We ran GGA-PBEsol on the band of the symmetric N-C stretch of CH3 bonded to N (one mode per cell) at the reacting site after the step O-H* + SiMe3(NMe2) → O-SiMe2(NMe2)* + CH4 on amorphous SiO2 with 4.1 OH per nm² (1.5 nm² cell) (remark: not checked against measurements; one small patch, and a learned potential made the glass; the product may have lower forms; rough, from few k-points) and found that its in-plane infrared intensity Ix + Iy per cell is 340 km/mol.